DFT results

When BaIn$_{2}$F$_{8}$ [C2/m, #12] is calculated with GLLB-SC, the electronic band gap (DFT, GLLB-SC) is 7.59 eV.
When the (001) face of GaAsSe [Pnma, #62] is calculated with r²SCAN+rVV10, the E$_{surf}$ is 0.2 J m-2.